Computed values

crystal	case	theory	remark	result
the transition state of the gas-phase reaction Si(CH3)2(N(CH3)2)2 + SiH3NHSiH3 → Si(CH3)2(N(CH3)2)(N(SiH3)2) + HN(CH3)2	singlet path; second reactant: a molecular model of an imide bridge; surface modeled: silicon nitride	ωB97X-D3(BJ)	-	unsigned imaginary frequency νi 138 cm⁻¹; sum of Hirshfeld atomic charges Σq over the fragment from reactant 1 0.37 e
WOCl4 + SiH2Cl2 → W(SiH2ClO)Cl5 addition transition state in the gas phase	singlet pathway	ωB97X-D3(BJ)	-	unsigned imaginary frequency νi 168 cm⁻¹; sum of Hirshfeld atomic charges Σq over the fragment from reactant 1 0.00 e
transition state of the gas-phase ligand exchange RuOF4 + SiH3N(CH3)2 → RuO(N(CH3)2)F3 + SiH3F	singlet pathway	ωB97X-D3(BJ)	-	unsigned imaginary frequency νi 197 cm⁻¹; sum of Hirshfeld atomic charges Σq over the fragment from reactant 1 -0.12 e
transition state of the gas-phase oxidative addition Pt(CH3)2(cod) + HI → PtH(CH3)2(cod)I	singlet path; cod: 1,5-cyclooctadiene	ωB97X-D3(BJ)	-	unsigned imaginary frequency νi 197 cm⁻¹; sum of Hirshfeld atomic charges Σq over the fragment from reactant 1 0.14 e
transition state of the gas-phase reaction Ru(C2H5)Cp(CO)2 + C6H5OH → Ru(OC6H5)(C2H5)(CO)2 + CpH	singlet path; second reactant: a molecular model of a phenolic hydroxyl; surface modeled: an oxidised carbon mask, or a resist	ωB97X-D3(BJ)	-	unsigned imaginary frequency νi 1034 cm⁻¹; sum of Hirshfeld atomic charges Σq over the fragment from reactant 1 0.12 e
transition structure for the gas-phase addition of SiCl3(CH2CH2CH3) to the OSiH2OSiH2 ring to form SiCl2(CH2CH2CH3)(OSiH2OSiH2Cl)	singlet path; second reactant: a molecular model of a siloxane ring of two Si; surface modeled: silica	ωB97X-D3(BJ)	-	unsigned imaginary frequency νi 75 cm⁻¹; sum of Hirshfeld atomic charges Σq over the fragment from reactant 1 -0.08 e
the transition state of the gas-phase reaction Ru(EtCp)2 + C6H5OH → Ru(OC6H5)(EtCp) + EtCpH	singlet path; second reactant: a molecular model of a phenolic hydroxyl; surface modeled: an oxidised carbon mask, or a resist; EtCpH: 1-ethylcyclopentadiene	ωB97X-D3(BJ)	-	unsigned imaginary frequency νi 1184 cm⁻¹; sum of Hirshfeld atomic charges Σq over the fragment from reactant 1 0.16 e
the transition state of the gas-phase ligand exchange TiCl4 + SiH2Cl2 → TiHCl3 + SiHCl3	singlet path	ωB97X-D3(BJ)	-	unsigned imaginary frequency νi 48 cm⁻¹; titanium–silicon interatomic distance for the additional bond joining the reactants 3.05 Å; Ti–Si Mayer BO (additional inter-reactant bond) 0.22; sum of Hirshfeld atomic charges Σq over the fragment from reactant 1 0.07 e
gas-phase TS for protolytic formation of Zn(CH3O)(CH3) from Zn(CH3)2 and CH3OH with release of CH4	singlet pathway	ωB97X-D3(BJ)	-	unsigned imaginary frequency νi 1363 cm⁻¹; zinc–hydrogen interatomic distance for the additional bond joining the reactants 1.86 Å; Zn–H Mayer BO (additional inter-reactant bond) 0.12; sum of Hirshfeld atomic charges Σq over the fragment from reactant 1 0.14 e
transition state of the gas-phase protolysis Ru(EtCp)2 + HCl → Ru(EtCp)Cl + EtCpH	singlet path; EtCpH: 1-ethylcyclopentadiene	ωB97X-D3(BJ)	-	unsigned imaginary frequency νi 332 cm⁻¹; sum of Hirshfeld atomic charges Σq over the fragment from reactant 1 0.49 e
gas-phase TS for protolytic formation of SiH2INHNH2 from SiH2I2 and N2H4 with release of HI	singlet pathway	ωB97X-D3(BJ)	-	unsigned imaginary frequency νi 47 cm⁻¹; sum of Hirshfeld atomic charges Σq over the fragment from reactant 1 -0.29 e
TS of the ligand exchange TaCl5(g) + Al(C2H5)3(g) → Ta(C2H5)Cl4(g) + Al(C2H5)2Cl(g)	2-step reaction in the singlet state, step 2	ωB97X-D3(BJ)	-	unsigned imaginary frequency νi 55 cm⁻¹; sum of Hirshfeld atomic charges Σq over the fragment from reactant 1 -0.07 e
MoO2Br2 + SiH4 → MoH(O)(SiH3O)Br2 addition transition state in the gas phase	singlet pathway	ωB97X-D3(BJ)	-	unsigned imaginary frequency νi 369 cm⁻¹; molybdenum–silicon interatomic distance for the additional bond joining the reactants 2.82 Å; Mo–Si Mayer BO (additional inter-reactant bond) 0.27; sum of Hirshfeld atomic charges Σq over the fragment from reactant 1 -0.07 e
the transition state of the gas-phase oxidative addition RhCl(CO) + CH3CH2I → Rh(C2H5)ClI(CO)	singlet path	ωB97X-D3(BJ)	-	unsigned imaginary frequency νi 307 cm⁻¹; rhodium–carbon interatomic distance for the additional bond joining the reactants 2.45 Å; Rh–C Mayer BO (additional inter-reactant bond) 0.16; rhodium–hydrogen interatomic distance for the additional bond joining the reactants 1.96 Å; Rh–H Mayer BO (additional inter-reactant bond) 0.14; sum of Hirshfeld atomic charges Σq over the fragment from reactant 1 -0.20 e
transition state for the abstraction channel leading to MoO2Br + CH3Br in the gas-phase reaction of MoO2Br2 with CH3	S = 1/2 pathway	ωB97X-D3(BJ)	-	unsigned imaginary frequency νi 543 cm⁻¹; molybdenum–carbon interatomic distance for the additional bond joining the reactants 3.76 Å; Mo–C Mayer BO (additional inter-reactant bond) 0.14; sum of Hirshfeld atomic charges Σq over the fragment from reactant 1 -0.10 e; fragment spin population of reactant 1 0.41
transition state of the gas-phase reaction MoOF4 + Si(OOH)(OSiH3)3 → MoO(OOSi(OSiH3)3)F3 + HF	singlet path; second reactant: a molecular model of a hydroperoxide; surface modeled: silica	ωB97X-D3(BJ)	another of the model's groups binds in the highest saddle, which may lie too low	unsigned imaginary frequency νi 570 cm⁻¹; molybdenum–oxygen interatomic distance for the additional bond joining the reactants 2.14 Å; Mo–O Mayer BO (additional inter-reactant bond) 0.36; sum of Hirshfeld atomic charges Σq over the fragment from reactant 1 -0.12 e